Computed values

crystal & space group & system & theory & surface energy [J/m²] \\
\hline
Dy$_{2}$Au$_{3}$Ga$_{5}$ & Ibam & (130)-oriented surface & DFT (r2SCAN) & 1.12 \\
B1 silver fluoride & - & (311)-oriented surface & DFT (r2SCAN) & 0.42 \\
CaF2-type platinum dialuminide & - & (110)-oriented surface & DFT (r2SCAN) & 1.50 \\
K$_{2}$SnTe$_{3}$ & Cmce & (001)-oriented surface & r2SCAN+rVV10 & 0.30 \\
HfZrN & Pmn2$_{1}$ & (103)-oriented surface & DFT (r2SCAN) & 2.40 \\
Ba3SrSb2O9 & P-1 & (2-10) surface & DFT (r2SCAN) & 1.01 \\
Lu$_{3}$Pt$_{4}$ & R-3 & (14-50)-oriented surface & r2SCAN+rVV10 & 1.61 \\
NaSb & P2$_{1}$/c & (101)-oriented surface & r2SCAN+rVV10 & 0.32 \\
cubic strontium titanate & Pm-3m & (110)-oriented surface & DFT (r2SCAN) & 1.22 \\
BiMg4Ga7Sn4N16 & I-4 & (100) surface & DFT (r2SCAN) & 1.51 \\
MgNb$_{2}$Ru$_{3}$ & P-3m1 & (21-32)-oriented surface & DFT (r2SCAN) & 2.67 \\
ThIr3Si2 & P6/mmm & (11-21) surface & r2SCAN+rVV10 & 2.00 \\